Computed values

At the ωB97M-V/SMD//B3LYP-D4 level, aqueous-phase Si–Br bond breaking by F⁻ attack on a Si(SiH3)3–Br cluster representing silicon after halogen etching (plus 4 explicit H2O, etchant conc. 1 M, proceeding associatively) (remark: this method missed its lab check) shows a ΔG(INT) vs. separated reactants (adduct, 25 °C) of -40.2 kJ mol⁻¹ and a ΔG of the product complex vs. separated reactants (25 °C) of -45.5 kJ mol⁻¹.